According to rev-vdW-DF2, Si substitutional at the Mo site of freestanding single-layer 2H-MoS2 (remark: a lower bound, as the guest's own compounds aren't counted; not checked against measurements) has a formation energy when neutral (Mo-rich, with Si from diamond-structure Si) of 4.21 eV and a formation energy when neutral (S-rich, with Si from diamond-structure Si) of 1.53 eV. At the rev-vdW-DF2 level, vanadium on W's site in free-standing monolayer WSe2 (2H) under 2% biaxial compression (remark: not checked against measurements) shows a formation energy when neutral (from bcc V and bcc W) of -0.24 eV.